Computed values

When the gas-phase dissociative electron attachment e⁻ + B(NH2)(NHtBu)2 → B(NH2)(NHtBu)⁻ + NHtBu is calculated with PBE0-D3(BJ)//ωB97X-D3(BJ) (remark: not checked against measurements), the E$_{th}$ (thermochemical, 0 K) is 4.78 eV.
We ran r²SCAN-D4//ωB97X-D3(BJ) on the gas-phase dissociative electron attachment e⁻ + Nb(O)HEt2 → Nb(O)Et2⁻ (rearranged) + H (remark: not checked against measurements; a ground state's spin is unsure) and found that its E$_{th}$ (thermochemical, 0 K) is 2.44 eV.
When the gas-phase dissociative ionization e⁻ + TiCl3(dmp) → TiCl3⁺ + dmp + 2 e⁻ (dmp: 3-dimethylaminopropyl) is calculated with ωB97M-V//ωB97X-D3(BJ) (remark: not checked against measurements), the E$_{th}$ (thermochemical, 0 K) is 11.83 eV.
When the gas-phase dissociative ionization e⁻ + Cr(CO)4(NCMe) → Cr(CO)3(NCMe)⁺ (rearranged) + CO + 2 e⁻ (NCMe: acetonitrile) is calculated with B2GP-PLYP-D3(BJ)//ωB97X-D3(BJ) (remark: not checked against measurements; a ground state's spin is unsure), the E$_{th}$ (thermochemical, 0 K) is 8.70 eV.
When the gas-phase dissociative ionization e⁻ + Mn(OH)(hfac) → Mn(OH)⁺ + hfac + 2 e⁻ (hfac: hexafluoroacetylacetonato) is calculated with B2GP-PLYP-D3(BJ)//ωB97X-D3(BJ) (remark: not checked against measurements), the E$_{th}$ (thermochemical, 0 K) is 12.34 eV.
When the gas-phase ion-pair formation e⁻ + P(OH)(OiPr)2 → P(OH)(OiPr)⁺ + OiPr⁻ + e⁻ is calculated with PBE0-D3(BJ)//ωB97X-D3(BJ) (remark: not checked against measurements), the E$_{th}$ (thermochemical, 0 K) is 8.79 eV.
When the gas-phase ion-pair formation e⁻ + V(NtBu)I3 → VI3⁻ + NtBu⁺ (rearranged) + e⁻ is calculated with r²SCAN-D4//ωB97X-D3(BJ) (remark: not checked against measurements; the double hybrid and the other functionals disagree), the E$_{th}$ (thermochemical, 0 K) is 7.11 eV.
When the gas-phase dissociative electron attachment e⁻ + LaEt3 → LaEt2 + C2H5⁻ is calculated with B2GP-PLYP-D3(BJ)//ωB97X-D3(BJ) (remark: not checked against measurements), the E$_{th}$ (thermochemical, 0 K) is 3.02 eV.
When the gas-phase dissociative electron attachment e⁻ + MgPhCl → MgCl + Ph⁻ is calculated with PBE0-D3(BJ)//ωB97X-D3(BJ) (remark: not checked against measurements), the E$_{th}$ (thermochemical, 0 K) is 1.99 eV.
We ran B2GP-PLYP-D3(BJ)//ωB97X-D3(BJ) on the gas-phase dissociative ionization e⁻ + BCl2(SMe) → BCl2 + SMe⁺ (rearranged) + 2 e⁻ (remark: not checked against measurements) and found that its E$_{th}$ (thermochemical, 0 K) is 12.29 eV.
We ran ωB97M-V//ωB97X-D3(BJ) on the gas-phase dissociative electron attachment e⁻ + CoCp(CO)(CNMe) → CoCp(CO)⁻ + CNMe (CNMe: methyl isocyanide) (remark: not checked against measurements; the double hybrid and the other functionals disagree; spin-contaminated) and found that its E$_{th}$ (thermochemical, 0 K) is 0.32 eV.
We ran B2GP-PLYP-D3(BJ)//ωB97X-D3(BJ) on the gas-phase dissociative ionization e⁻ + W(NtBu)2(NMe2) → W(NtBu)2 + NMe2⁺ (rearranged) + 2 e⁻ (remark: not checked against measurements) and found that its E$_{th}$ (thermochemical, 0 K) is 9.74 eV.
We ran r²SCAN-D4//ωB97X-D3(BJ) on the gas-phase dissociative electron attachment e⁻ + Zr(NHtBu)(OMe)3 → Zr(OMe)3⁻ + NHtBu (remark: not checked against measurements) and found that its E$_{th}$ (thermochemical, 0 K) is 3.60 eV.
When the gas-phase ion-pair formation e⁻ + Cr(CO)4(PMe3) → Cr(CO)4⁻ + PMe3⁺ + e⁻ is calculated with PBE0-D3(BJ)//ωB97X-D3(BJ) (remark: not checked against measurements), the E$_{th}$ (thermochemical, 0 K) is 7.80 eV.
When the gas-phase ion-pair formation e⁻ + SbH(iPr)2 → SbH(iPr)⁻ + iPr⁺ + e⁻ is calculated with ωB97M-V//ωB97X-D3(BJ) (remark: not checked against measurements), the E$_{th}$ (thermochemical, 0 K) is 8.23 eV.
When the gas-phase dissociative ionization e⁻ + TeCl(NHtBu) → Te(NHtBu) + Cl⁺ + 2 e⁻ is calculated with PBE0-D3(BJ)//ωB97X-D3(BJ) (remark: not checked against measurements), the E$_{th}$ (thermochemical, 0 K) is 15.76 eV.
We ran ωB97M-V//ωB97X-D3(BJ) on the gas-phase dissociative ionization e⁻ + SnH2(NMe2) → SnH2 + NMe2⁺ (rearranged) + 2 e⁻ (remark: not checked against measurements) and found that its E$_{th}$ (thermochemical, 0 K) is 7.31 eV.
We ran ωB97M-V//ωB97X-D3(BJ) on the gas-phase dissociative ionization e⁻ + SbMe2(NEt2) → SbMe2⁺ + NEt2 + 2 e⁻ (remark: not checked against measurements) and found that its E$_{th}$ (thermochemical, 0 K) is 9.65 eV.
We ran ωB97M-V//ωB97X-D3(BJ) on the gas-phase dissociative electron attachment e⁻ + PH(NEtMe)2 → PH(NEtMe)⁻ + NEtMe (remark: not checked against measurements) and found that its E$_{th}$ (thermochemical, 0 K) is 2.11 eV.
We ran ωB97M-V//ωB97X-D3(BJ) on the gas-phase dissociative ionization e⁻ + Te(tBu)Cl → TeCl⁺ + tBu + 2 e⁻ (remark: not checked against measurements) and found that its E$_{th}$ (thermochemical, 0 K) is 10.94 eV.
We ran CCSD(T)//ωB97X-D3(BJ) on the polar dissociation of an isolated ZrCl$_{4}$(NH$_{3}$) molecule to ZrCl$_{3}$(NH$_{3}$)⁺ and Cl⁻ by electron impact (remark: not checked against measurements) and found that its E$_{th}$ (thermochemical, 0 K) is 7.48 eV.
We ran B2GP-PLYP-D3(BJ)//ωB97X-D3(BJ) on the polar dissociation of an isolated WF$_{5}$(NiPr$_{2}$) molecule to WF$_{4}$(NiPr$_{2}$)⁺ and F⁻ by electron impact (remark: not checked against measurements) and found that its E$_{th}$ (thermochemical, 0 K) is 8.31 eV.